Simulation summary

formula & symmetry & system & method & remark & result \\
\hline
single molybdenum adatom on Al(111) whose surface layer is a quarter Mg & - & - & r2SCAN+rVV10 & the adatom is metastable, as it's lower once it enters or rearranges the surface; functionals disagree on its spin; the added element's arrangement is assumed & adatom–surface-atom exchange energy -2.443 eV \\
bare wurtzite ZnO(10-10) & - & reaction NH3 → NH2* + H* (dissociative adsorption), A_cell = 1.34 nm² & rev-vdW-DF2//r2SCAN+rVV10 & not checked against measurements & adsorption energy prior to reaction (negative values indicate binding) -1.37 eV; relative energy of the product (non-interacting reactants taken as zero) -0.55 eV; reaction energy from the separated reactants to the product, at the best site found -1.15 eV \\
cubic Y2O3 & Ia-3, #206 & calcium–silicon defect pair (Ca_Y–Si_Y), charge 0, on the Y site with 6 O at 2.25 to 2.33 Å, atom: Ca with 6 O at 2.26 to 2.78 Å, part of the defect & HSE06 ΔSCF on r2SCAN geometries & such values missed their lab check, which had only other elements & Ca 2p XPS chemical shift vs. Ca on the Y site (q = -1) 0.56 eV \\
AlH2Cl* → AlH2* + Cl* on the Al-terminated Ni2Al3(10-11) surface & - & - & RPBE//rev-vdW-DF2 & - & barrier height from the adsorbed reactant to the transition state 0.22 eV; transition-state energy relative to the gas-phase reactant -1.59 eV \\
amorphous GaZnO_x (Ga/Zn = 1/5) & - & Zn atom (bonded to 4 O; 3.56 Å from the defect) at an O vacancy holding one H (charge -1; as H on metal; the missing O was bonded to 1 Ga and 3 Zn; nearest metals Ga at 1.6 Å, Zn at 1.7 Å, Zn at 2.1 Å, Zn at 2.2 Å and Zn at 3.0 Å) & LAK on r2SCAN geometries & such values missed their lab check; a learned potential made the glass; it may ionize in a larger cell; metals trap two of the electrons, and in HSE06 such forms are almost never as stable as charge +1 & ⁶⁷Zn C_Q 34.2 MHz \\
Ge_Ga with added H near the a-HfO2/a-InGaZnO4 interface & - & 2.9 angstroms inside the InGaZnO4 (amorphous) from interface 1 & hybrid DFT (HSE06) & one site in one model; this method missed its lab check & isotropic HFCC (115In) of the atom with the largest spin population, charge state +1 4752.3 MHz \\
amorphous In-Ga-Zn-O (In:Ga:Zn = 2:1:1) & - & Zn atom (bonded to 3 O; to 4 O without the defect; 2.38 Å from the defect) at an O vacancy (charge 0; the missing O was bonded to 1 In, 2 Ga and 1 Zn; nearest metals Ga at 1.6 Å, Ga at 1.6 Å, In at 2.2 Å, Zn at 2.4 Å and In at 3.7 Å) & DFT (r2SCAN) & such values missed their lab check; a learned potential made the glass & ⁶⁷Zn C_Q 52.1 MHz; asymmetry parameter of the nuclear quadrupole interaction 0.15 \\
β-Ga2O3 & C2/m & Mg on Ga's site next to a vacancy of Ga, on the Ga site with 4 O neighbours at a mean 1.84 Å and the Ga site with 6 O neighbours at a mean 2.00 Å, net spin 2 μB at charge -2 and 1 μB at charge -3, in a metastable form at charge -3 & DD-r2SCAN & the pair isn't bound at some charges; the host also self-traps holes; its two charges lie on unlike sites; from an extrapolated curve; such barriers missed their lab check, and real ones can be far lower & height of the crossing point above the initial-state minimum in the configuration coordinate diagram, hole capture at q = -3 1.05 eV \\
amorphous In-Ga-Zn-O (In:Ga:Zn = 2:3:1) & - & O atom (bonded to 1 In, 2 Ga and 1 Zn at 1.89 to 2.13 Å), pristine structure from quench run 5 & DFT (r2SCAN) & such values missed their lab check; a learned potential made the glass & C_Q (e²qQ/h) of ¹⁷O -2.12 MHz; asymmetry parameter of the nuclear quadrupole interaction 0.56 \\
monoclinic ZrO2 & P21/c, #14 & lanthanum–tantalum defect pair (La_Zr–Ta_Zr), charge +1, spin 1/2, about C1 symmetry, nucleus: Zr with 7 O at 2.01 to 2.38 Å, 2.22 Å from the atom with the most spin & DD-PBE0 on HSE06 geometries & not checked against measurements; a lower, rearranged state exists & CQ(⁹¹Zr) 28.6 MHz \\
antipolar orthorhombic (Pbca) ZrO2 with Y on 12.5% of the cation sites, Ge on 6.25% of the cation sites and compensating vacancies on 3.12% of the O sites & - & stress-free, one quasi-random Zr26Y4Ge2O62 cell & r2SCAN+rVV10 & - & Y effective coordination number 7.0; mean bond distance of Y to its bonded neighbours 2.284 angstrom; Zr effective coordination number 6.5; mean bond distance of Zr to its bonded neighbours 2.140 angstrom; Ge effective coordination number 4.9; mean bond distance of Ge to its bonded neighbours 1.859 angstrom \\
P21/c Hf0.5Zr0.5O2 with 6.25% of the cations replaced by Mg and 12.5% by Ta & - & cell and ions relaxed to zero stress, single Hf13Zr13Ta4Mg2O64 SQS cell & HSE06 on r2SCAN+rVV10 geometries & not checked against measurements & HOMO offset relative to the polar orthorhombic Pca2_1 phase, with levels aligned at the anions -0.14 eV; E_CBM − E_CBM(polar Pca21 phase), aligned at the anions -0.07 eV \\
clean Au(111) & - & ordered monolayer of the phosphonic acid C11H25O4P (R-PO(OH)2 → RPO3H* + ½ H2, R = 11-hydroxyundecyl), coverage 3.92 molecules nm⁻², 2 per surface cell & optB88-vdW on rev-vdW-DF2 geometries & this kind of calculation missed its lab check; such changes were mostly too negative; noisy by about 0.05 eV; without the herringbone reconstruction & work function difference (coated minus uncoated) 0.17 eV \\
interstitial hydrogen in amorphous indium magnesium oxide (In:Mg = 5:1) & - & mean value over samples & hybrid DFT (HSE06) & a learned potential made the glass; the activation energy is too high, to judge by measurements on In-Ga-Zn oxides & minimax barrier for long-range diffusion starting at the lowest-energy site, charge state +1 1.30 eV \\
amorphous GaZnO_x (Ga/Zn = 2/1) & - & H atom (of a hydroxyl; nearest O at 1.002 and 1.71 Å; its O has Ga at 1.89 Å (which has 4 O), Zn at 2.03 Å (4 O), Zn at 2.35 Å (3 O)) at interstitial H (charge -1; as a hydroxyl; nearest metals Ga at 2.5 Å, Zn at 2.5 Å, Zn at 2.5 Å, Zn at 2.6 Å and Ga at 2.7 Å) & HSE06 on r2SCAN geometries & such values missed their lab check, which had only other elements; a learned potential made the glass; metals trap two of the electrons; includes a lasting rearrangement of the glass & nuclear quadrupole coupling constant C_Q of ²H 0.190 MHz; asymmetry parameter of the nuclear quadrupole interaction 0.05 \\
niobium in place of an tantalum atom in amorphous Ta4N & - & site average & DFT (r2SCAN) & a learned potential made the glass & q_Bader(Nb) 0.47 e; V_Bader(Nb) 16.3 Å³; on-site magnetic moment of Nb 0 μ_B; distance from Nb to its nearest neighbor 2.16 angstrom \\
HfO2/SiO2 (IL)/Si(110) & - & Hf atom (bonded to 6 O at 1.97 to 2.53 Å; 1.9 Å from the defect's centre; 1.1 Å into the amorphous HfO2 from the SiO2/HfO2 interface nearest the channel's upper face) at an O vacancy (charge 0; 0.9 Å into the amorphous HfO2 from the SiO2/HfO2 interface nearest the channel's upper face) in a stack & HSE06 ΔSCF & atoms' shifts narrowly missed their lab check; one small model of the interface; without the defect, a final state kept from drawing electrons into an empty level; a final state kept from drawing electrons into an empty level; the frozen core made Hf's shifts 21% too large in test molecules & defect-induced shift in the Hf 4f binding energy of the same atom -0.51 eV \\
amorphous In-Ga-Zn oxide (In:Ga:Zn = 2:1:2) & - & O atom (bonded to 1 In, 1 Ga and 1 Zn; 2.46 Å from the defect) at interstitial H (charge +1; as a hydroxyl; nearest metals Zn at 2.4 Å, In at 2.7 Å, In at 2.7 Å, In at 2.8 Å and Zn at 2.9 Å) & DFT (r2SCAN) & not checked against measurements; a learned potential made the glass; without the cell's charged background, about 0.2 eV higher per unit of positive charge; with the core hole its sign may differ & initial-state chemical shift of the O 1s binding energy from its mean in the defect-free film -0.37 eV; initial-state ΔBE(O 1s) vs. the same atom without the defect -0.17 eV \\
Pd diffusion along the coincidence interface of Ir(111) with Ti-terminated TiN(111) & - & matched at 16:13 surface cells, rotated by 13.9°, TiN strained by 0.8% and 0.8% & DFT (r2SCAN) & this method missed its lab check; an idealized interface; metastable, as the host can rebuild around the defect & energy difference between the substitutional Pd–vacancy pair on Ir sites and the most stable state of Pd there 1.21 eV \\
C in place of O with additional F near the interface of amorphous SiO2 atop amorphous InGaZnO4 in model 2 & - & 6.6 angstroms inside the InGaZnO4 (amorphous) from interface 1 & DFT (r2SCAN) & one site in one model; shallow levels aren't counted; includes a wider rearrangement of the stack & energetically favored charge state with the Fermi level at the top of the valence band of amorphous InGaZnO4 5 e; thermodynamically stable charge state for EF at the a-InGaZnO4 CBM 3 e \\
the reaction CH3CH(CH3)OH* → CH3CH(CH3)O* + H* on Ru(0001) precovered with 0.6 cymene per nm² & - & 1.59 nm² cell, cymene: p-cymene & harmonic transition-state theory on rev-vdW-DF2 & this method missed its lab check on clean surfaces' barriers; any barrier to entering the layer is left out; may be too fast, as any rise to the separated fragments isn't counted & log10 of the reactive sticking probability at 300 °C, assuming no blocking by the layer -0.6 \\
nitrogen loss from adsorbed N2O (N2O* → NO* + N*) on the Ir(111) slab carrying 1.9 preadsorbed C5H4Me groups per nm² & - & slab cell with a surface area of 1.61 nm² & rev-vdW-DF2 & this method missed its lab check on clean surfaces' barriers; the barrier may be too high, as the path starts above the reactants' lowest state & barrier height from the adsorbed reactant to the transition state 0.63 eV; reverse activation barrier from the separately adsorbed products 1.70 eV; transition-state energy relative to the gas-phase reactant -0.22 eV \\
H interstitial near the amorphous Al2O3/monolayer MoS2 interface & - & depth of 5.7 Å in amorphous Al2O3 from interface 2, 1 O neighbor(s) in charge state +1, 2 Al neighbor(s) in charge state -1 & HSE06+D3(BJ) & one site in one model; its depth differs with its charge; this method missed its lab check & effective U for charge state 0 -4.21 eV \\
Ge(111):Cl (1 ML Cl on the top Ge atoms) after adsorption of 0.8 O per nm² & - & removal of one surface atom as GeO(g), 1.25 nm² slab cell & RPBE//r2SCAN+rVV10 & not checked against measurements; a rebuilt layer, which a real surface needn't reach; an upper bound & ΔE_removal at the most favorable site found, with any ligands drawn from the surface 1.74 eV \\
amorphous InZnO_x (In/Zn = 1/1) & - & O atom (bonded to 3 In and 1 Zn; 3.06 Å from the defect) at interstitial H (charge -1; as H on metal; nearest metals Zn at 1.6 Å, In at 1.9 Å, Zn at 2.2 Å, In at 3.2 Å and In at 3.2 Å) & DFT (r2SCAN) & not checked against measurements; a learned potential made the glass; usually not the lowest form at this charge; without the cell's charged background, about 0.2 eV higher per unit of positive charge; with the core hole its sign may differ & initial-state chemical shift of the O 1s binding energy from its mean in the defect-free film 0.23 eV; initial-state ΔBE(O 1s) vs. the same atom without the defect -0.23 eV \\
gas-phase dissociative ionization e⁻ + Mg(EtCp)(NH2) → Mg(NH2)⁺ + EtCp + 2 e⁻ & - & - & ωB97M-V//ωB97X-D3(BJ) & not checked against measurements & minimum energy thermochemically required for the reaction at 0 K 10.54 eV \\
SrF2(111) & - & reaction SrBr* + F* → Sr vacancy + SrFBr(g) at a top Sr atom (originally bonded to 7 F), 1.29 nm² cell & r2SCAN+rVV10 & not checked against measurements & etch product desorption energy 6.64 eV \\
Al2O3 (amorphous) & - & one triplet O2 molecule, diffusion bottleneck in a single cell, its center 1.2 Å from the closest atom of the guest-free glass, closest contact d(O–Al) = 2.02 Å & PBE0-D3(BJ) on r2SCAN+rVV10 geometries & not checked against measurements; a learned potential made the glass; bonds of the glass change; the search can miss sites where the gas takes an electron or reacts; for the intact gas, which may also react with the glass; what the saddle joins is unconfirmed; the barrier is only a lower bound for its path; the gas is partly an ion, which semilocal DFT favours; some of the gas's spin passes to the glass; a lower path may be missing & activation energy of permeability (peak of the lowest-barrier path across the glass, gas-phase reference) 4.94 eV; energy barrier for diffusion along the easiest path through the glass (highest point minus lowest-energy site) 3.57 eV \\
amorphous HfO2 on single-layer MoS2 & - & O atom (bonded to 2 Hf at 1.92 to 1.96 Å with an angle of 137°; 4.7 Å from the defect's centre; 6.5 Å into the amorphous HfO2 from the other interface) at an O vacancy (charge 0; 5.1 Å into the amorphous HfO2 from the interface) in a stack & HSE06 on HSE06+D3(BJ) geometries & one small model of the interface & IAO partial charge on O in the ground state -0.72 e \\
vacant O site near the interface of SiO2 on 4H-SiC (0001) and (000-1) & - & 2.6 Å into the amorphous SiO2 from interface 2, the C face, (000-1), of 4H-SiC against SiO2, total charge 0, reaction: Si-Si + H2O → Si-OH + H-Si & DFT (r2SCAN) & one path at one site in one model; the reactants have a lower arrangement; not checked against measurements & EIS − E(site⁰) − E(H2O, gas) -0.07 eV \\
4H-SiC & - & magnesium–phosphorus defect pair (Mg_Si–P_C), 4H polytype, charge -1, C3v symmetry, local vibrational mode: the 3rd highest of 5, mostly of atoms other than the defect's Mg, 2-fold degenerate, in a phonon gap & DFT (r2SCAN) & its lab check passed, but had no case like this & mode frequency (harmonic) 716 cm-1; harmonic frequency from the reduced set of displacements used to compare functionals 718 cm-1; harmonic vibrational wavenumber after ²⁴Mg → ²⁶Mg substitution of the defect Mg atom 714 cm-1 \\
Al vacancy near the SiO2/Al0.25Ga0.75N interface, polar faces of Al0.25Ga0.75N & - & 1.4 Å into the Al0.25Ga0.75N from interface 2 (N-face (000-1) Al0.25Ga0.75N against SiO2), site bonded to 4 N & hybrid DFT (HSE06) & one site in one model; this method missed its lab check & isotropic HFCC (14N) of the atom with the largest spin population, charge state -2 38.5 MHz \\